Calculated properties

When Cu2Fe5(PO4)6 (P-1, No. 2) is calculated with r2SCAN+U, the bulk modulus K is 121 GPa.
When MgHf2Pt2 (P4/mbm, No. 127) is calculated with r2SCAN meta-GGA, the bulk modulus K is 152 GPa.
We ran r2SCAN meta-GGA on Y10FeCd3 (P63/mmc) and found that its bulk modulus K is 50 GPa.
We ran r2SCAN meta-GGA on ordered ZnGa0.75Al0.25 (C2/m, No. 12) and found that its bulk modulus K is 68 GPa.